| Formula | Symmetry | Case | Method | Remark | Result |
|---|---|---|---|---|---|
| thallium(I) oxide (Tl2O) | R-3m | +1.5% uniaxial strain along [11-20] | PET-MAD-S 1.6+D3(BJ) (machine-learned potential) | - | energy relative to the unstrained cell 0.754 meV/atom; uniaxial stress, positive in tension 0.662 GPa |
| Ga2IBr | C2/m | -0.8% biaxial strain in the (001) plane | rev-vdW-DF2 | - | energy relative to the unstrained cell 0.733 meV/atom; mean in-plane stress, positive in tension -0.356 GPa |
| WCu3 | Fm-3m | -3.6% biaxial strain in the (001) plane, other dimensions held | PET-OMat-S (machine-learned potential) | - | energy relative to the unstrained cell 45.28 meV/atom; mean in-plane stress, positive in tension -17.15 GPa |
| Rb2FeF5 | P4/mmm | +3% uniaxial strain along [001] | PET-OMat-S (machine-learned potential) | - | energy relative to the unstrained cell 4.091 meV/atom; uniaxial stress, positive in tension 2.106 GPa |
| MnRh2In | P4/mmm | -2% biaxial strain in the (001) plane | SevenNet-0 (machine-learned potential) | - | energy relative to the unstrained cell 3.724 meV/atom; mean in-plane stress, positive in tension -1.744 GPa |
| Sn2PtTe6 | P-3m1 | -2.4% biaxial strain in the (10-10) plane | r²SCAN+rVV10 | doubtful | energy relative to the unstrained cell 6.610 meV/atom |
| Nb5Te2 | I4/mmm | +2% biaxial strain in the (001) plane, other dimensions held | rev-vdW-DF2 | doubtful | energy relative to the unstrained cell 11.75 meV/atom |
| Cd5S4Se | R3m | +0.5% biaxial strain in the (0001) plane | PET-OMAD-S (machine-learned potential) | - | energy relative to the unstrained cell 0.351 meV/atom; mean in-plane stress, positive in tension 0.456 GPa |
| Ba2TlPCl2 | P-6m2 | +1.5% biaxial strain in the (0001) plane | PBEsol | - | energy relative to the unstrained cell 2.465 meV/atom; mean in-plane stress, positive in tension 0.850 GPa |
| Ti5C4N | Immm | +1.5% biaxial strain in the (010) plane | MACE-MPA-0 (machine-learned potential) | - | energy relative to the unstrained cell 8.992 meV/atom; mean in-plane stress, positive in tension 9.197 GPa |
| Pd2Ni3GeSi3 | Amm2 | +1.2% shear strain between [010] and [100] | r2SCAN | - | energy relative to the unstrained cell 0.356 meV/atom; shear stress 0.707 GPa |
| InSbSSe2 | P3m1 | -0.5% uniaxial strain along [11-20] | PET-OMAD-S+D3(BJ) (machine-learned potential) | - | energy relative to the unstrained cell 0.130 meV/atom; uniaxial stress, positive in tension -0.374 GPa |
| VSn4 | I-42m | +1% uniaxial strain along [100] | PET-OMat-S (machine-learned potential) | - | energy relative to the unstrained cell -0.039 meV/atom; uniaxial stress, positive in tension 0.339 GPa |
| MnCo4Pt | P2/m | +1.5% uniaxial strain along [100] | MACE-MPA-0 (machine-learned potential) | - | energy relative to the unstrained cell 2.409 meV/atom; uniaxial stress, positive in tension 4.133 GPa |
| Hg3ZnSe4 | Amm2 | +1.5% biaxial strain in the (100) plane, other dimensions held | Stillinger-Weber (force field) | - | energy relative to the unstrained cell 4.677 meV/atom; mean in-plane stress, positive in tension 1.828 GPa |
| In2TiF6 | P-3m1 | +2.4% uniaxial strain along [1-100], other dimensions held | PBEsol | - | energy relative to the unstrained cell 0.464 meV/atom; uniaxial stress, positive in tension 0.428 GPa |
| eta-AuSn4 | Ccce | +1.2% uniaxial strain along [100] | SevenNet-l3i5 (machine-learned potential) | - | energy relative to the unstrained cell 0.265 meV/atom; uniaxial stress, positive in tension 0.262 GPa |
| SrMgAg2In2 | P-3m1 | +1% biaxial strain in the (0001) plane | PET-OMat-S (machine-learned potential) | - | energy relative to the unstrained cell 1.813 meV/atom; mean in-plane stress, positive in tension 1.098 GPa |
| silicon diselenide (SiSe2) | P-3m1 | -3% uniaxial strain along [11-20] | MACE-MPA-0+D3(BJ) (machine-learned potential) | - | energy relative to the unstrained cell 8.057 meV/atom; uniaxial stress, positive in tension -4.216 GPa |
| ZnO | F-43m | +1.12% shear strain between [110] and [001] | rigid-ion Morse (force field) | - | energy relative to the unstrained cell 0.314 meV/atom; shear stress 0.772 GPa |
| Fe2AlB2 MAB phase | - | +1.2% uniaxial strain along [100] | CHGNet 0.3.0 (machine-learned potential) | - | energy relative to the unstrained cell 0.620 meV/atom; uniaxial stress, positive in tension 1.755 GPa |
| TaNb3As2P2 | Cm | +2.25% biaxial strain in the (001) plane, other dimensions held | r2SCAN | - | energy relative to the unstrained cell 20.30 meV/atom; mean in-plane stress, positive in tension 8.504 GPa |
| FePt2Ni | P4/mmm | +1% uniaxial strain along [100] | MACE-MPA-0 (machine-learned potential) | - | energy relative to the unstrained cell 0.833 meV/atom; uniaxial stress, positive in tension 1.915 GPa |
| LiLu2NbO6 | P21/c | -0.8% biaxial strain in the (010) plane | r2SCAN | - | energy relative to the unstrained cell 0.786 meV/atom; mean in-plane stress, positive in tension -1.371 GPa |